Computed values

Crystal & Space group & Theory & Formation energy [eV per atom] & experiment \\
\hline
Li(H2SeO3)(HSeO3) & Pc & r2SCAN0 & -1.09 & formation enthalpy = -1371.7 kJ/mol (single crystal, 298.15 K, solution calorimetry) \\
orthorhombic perovskite NaOsO$_{3}$ & - & HSEsol & -1.32 & - \\